DFT results

tetragonal ordered BaIn2.5Ga1.5 (P-4m2, no. 115) by DFT-r2SCAN → electrons per atom (filled shells, Ba 5p) 5.9, band centre from the Fermi level (filled shells, Ba 5p) -14.18 eV, electrons per atom (filled shells, In 5s) 1.1, band centre from the Fermi level (filled shells, In 5s) -5.79 eV, electrons per atom (filled shells, In 5p) 2.2, band centre from the Fermi level (filled shells, In 5p) -3.12 eV
La4GaSe2S (P2/m) by r²SCAN+rVV10 → electrons per atom (filled shells, La 5d) 2.0, band centre from the Fermi level (filled shells, La 5d) -2.70 eV, electrons per atom (filled shells, La 4f) 0.2, band centre from the Fermi level (filled shells, La 4f) -2.22 eV, electrons per atom (filled shells, Ga 4s) 1.2, band centre from the Fermi level (filled shells, Ga 4s) -5.55 eV
rhombohedral Mn2Pd4GaSb (R-3m, no. 166) by DFT-r2SCAN → electrons per atom (filled shells, Ga 4p) 2.5, band centre from the Fermi level (filled shells, Ga 4p) -3.73 eV, electrons per atom (filled shells, Sb 5s) 1.6, band centre from the Fermi level (filled shells, Sb 5s) -10.39 eV, electrons per atom (filled shells, Sb 5p) 3.7, band centre from the Fermi level (filled shells, Sb 5p) -4.37 eV
La3TiIn12 (P4/mmm) by DFT-r2SCAN → electrons per atom (filled shells, In 5s) 1.1, band centre from the Fermi level (filled shells, In 5s) -5.22 eV, electrons per atom (filled shells, In 5p) 1.9, band centre from the Fermi level (filled shells, In 5p) -2.80 eV
tetragonal BaZnBi2 (P4/nmm, no. 129) by r²SCAN+rVV10 → electrons per atom (filled shells, Ba 5p) 6.0, band centre from the Fermi level (filled shells, Ba 5p) -13.82 eV, electrons per atom (filled shells, Zn 3d) 10, band centre from the Fermi level (filled shells, Zn 3d) -7.63 eV, electrons per atom (filled shells, Bi 6s) 1.9, band centre from the Fermi level (filled shells, Bi 6s) -10.69 eV
tetragonal AgIn5Ga4 (P4/mmm, no. 123) by DFT-r2SCAN → electrons per atom (filled shells, Ga 4s) 1.4, band centre from the Fermi level (filled shells, Ga 4s) -4.90 eV, electrons per atom (filled shells, Ga 4p) 1.7, band centre from the Fermi level (filled shells, Ga 4p) -3.79 eV
monoclinic Ag2TiTe3O12 (C2/m, no. 12) by DFT-r2SCAN → electrons per atom (filled shells, Te 5p) 1.2, band centre from the valence band top (filled shells, Te 5p) -6.54 eV, electrons per atom (filled shells, O 2p) 5.0, band centre from the valence band top (filled shells, O 2p) -3.31 eV
tetragonal Ba5In2Sb (I4/mcm, no. 140) by DFT-r2SCAN → electrons per atom (filled shells, Sb 5s) 1.8, band centre from the Fermi level (filled shells, Sb 5s) -8.69 eV, electrons per atom (filled shells, Sb 5p) 4.9, band centre from the Fermi level (filled shells, Sb 5p) -1.95 eV
monoclinic K2AcNpO6 (P21/c, no. 14) by DFT-r2SCAN → electrons per atom (filled shells, K 3p) 5.9, band centre from the valence band top (filled shells, K 3p) -12.06 eV, electrons per atom (filled shells, Ac 6d) 1.1, band centre from the valence band top (filled shells, Ac 6d) -2.30 eV, electrons per atom (filled shells, Ac 5f) 0.5, band centre from the valence band top (filled shells, Ac 5f) -1.70 eV
orthorhombic SmPd2Ga (Pnma, no. 62) by DFT-r2SCAN → electrons per atom (filled shells, Ga 4p) 2.3, band centre from the Fermi level (filled shells, Ga 4p) -2.82 eV
tetragonal ordered YCu2Ge0.5Si1.5 (P-4m2, no. 115) by DFT-r2SCAN → electrons per atom (filled shells, Y 4d) 2.3, band centre from the Fermi level (filled shells, Y 4d) -2.87 eV, electrons per atom (filled shells, Cu 3d) 9.7, band centre from the Fermi level (filled shells, Cu 3d) -3.95 eV, electrons per atom (filled shells, Ge 4s) 1.5, band centre from the Fermi level (filled shells, Ge 4s) -9.11 eV
Fr3Ca2At2Br5 (I4/mmm) by r²SCAN+rVV10 → electrons per atom (filled shells, At 6p) 5.7, band centre from the valence band top (filled shells, At 6p) -0.39 eV, electrons per atom (filled shells, Br 4p) 5.8, band centre from the valence band top (filled shells, Br 4p) -1.85 eV
tetragonal CoCrWO6 (P42nm, no. 102) by r²SCAN+U → electrons per atom (filled shells, Co 3d) 7.1, band centre from the valence band top (filled shells, Co 3d) -3.19 eV, electrons per atom (filled shells, Cr 3d) 4.0, band centre from the valence band top (filled shells, Cr 3d) -2.43 eV, electrons per atom (filled shells, W 5d) 2.9, band centre from the valence band top (filled shells, W 5d) -5.41 eV
C4H16Fe3N4Se4 (C2/c) by r²SCAN+rVV10 → electrons per atom (filled shells, C 2p) 2.8, band centre from the valence band top (filled shells, C 2p) -6.96 eV, electrons per atom (filled shells, Se 4p) 4.8, band centre from the valence band top (filled shells, Se 4p) -2.82 eV
α-Ta3P by DFT-r2SCAN → electrons per atom (filled shells, Ta 5d) 4.1, band centre from the Fermi level (filled shells, Ta 5d) -2.58 eV, electrons per atom (filled shells, P 3p) 3.6, band centre from the Fermi level (filled shells, P 3p) -5.46 eV
triclinic C19H17NS (P-1, no. 2) by r²SCAN+rVV10 → electrons per atom (filled shells, C 2p) 2.9, band centre from the valence band top (filled shells, C 2p) -4.57 eV, electrons per atom (filled shells, H 1s) 0.7, band centre from the valence band top (filled shells, H 1s) -5.82 eV, electrons per atom (filled shells, N 2p) 4.1, band centre from the valence band top (filled shells, N 2p) -4.66 eV